First-principles data

Within DFT (PBEsol), MgLa2HfO6 (space group C2/m) is found to have an ε(0) of 37.8.
ordered Cs0.5Rb0.5LiS (space group P4mm) was studied in DFT (PBEsol), where its electron effective mass m* equals 0.32 mₑ.
Within DFT (PBEsol), VZn3 (space group Pm-3m) is found to have a C44 of 100.6 GPa, a Poisson's ratio from the Hill-averaged bulk and shear moduli of 0.267, a vL (polycrystal) of 5.564 km s⁻¹, a vt (polycrystal) of 3.139 km s⁻¹ and a Debye temperature from elastic wave velocities of 439.5 K.
Heusler TiFe2Sn (space group Fm-3m) (+3.6% shear strain between [001] and [110]) was studied in MACE-MPA-0 (machine-learned potential), where its total energy per atom referenced to zero strain equals 5.859 meV atom⁻¹ and its shear component of the stress tensor equals 3.796 GPa.